{"compound": "ordered ZnSe0.25S0.75", "space_group": "P-43m, #215", "system": "silicon atom occupying a zinc lattice site, ordered alloy", "method": "DD-RSH-CAM", "distance from the Si atom to its nearest neighbour, S (charge +2) [Å]": 2.14, "displacement of the Si atom from the lattice site (charge +2) [Å]": 0.03, "distance from the Si atom to its nearest neighbour, S (charge 0) [Å]": 2.43, "displacement of the Si atom from the lattice site (charge 0) [Å]": 0.53, "distance from the Si atom to its nearest neighbour, S (charge -1) [Å]": 2.43, "displacement of the Si atom from the lattice site (charge -1) [Å]": 0.89}